First-principles data

Crystal, Space group, Case, Method, Result
SrAgSb, P63/mmc, -, r2SCAN and r2SCAN+rVV10, electronic permittivity 12.9; ionic permittivity 10.6; refractive index 3.59; birefringence 0.676; reflectance below the gap 0.319; electronic polarisability 16.0 Å³ per formula unit
KCuHfSe₂S, Cmcm, evaluated at temperature T = 300 K, r2SCAN, frequency below which heat is carried (50%) 50 cm-1; frequency below which heat is carried (90%) 113 cm-1